Calculated properties

Formula; Space group; System; Method; Remark; Result
nickel monoaluminide; Pm3̄m; dissolved Na, rich limits from the elemental reference phases or the onset of spontaneous vacancy formation, neglecting secondary compound phases; r2SCAN; "this method missed its lab check; this route is in doubt"; "activation energy for Ni-vacancy-mediated diffusion at equilibrium under Ni-rich conditions, referenced to the most stable site 5.50 eV; equilibrium activation energy for diffusion by the Al vacancy mechanism, relative to its most stable site (Ni-rich limit) 2.93 eV; equilibrium activation energy for diffusion by the Ni vacancy mechanism, relative to its most stable site (Al-rich limit) 2.78 eV; activation energy for Al-vacancy-mediated diffusion at equilibrium under Al-rich conditions, referenced to the most stable site 4.44 eV"
NiSi; Pnma; dissolved Ru, rich limits set by the pure elements or spontaneous vacancies, ignoring other compounds; optB86b-vdW on r2SCAN geometries; the same calculation in r2SCAN missed its lab check; "activation energy for Ni-vacancy-mediated diffusion at equilibrium under Ni-rich conditions, referenced to the most stable site 4.60 eV; equilibrium activation energy for diffusion by the Ni vacancy mechanism, relative to its most stable site (Si-rich limit) 3.62 eV"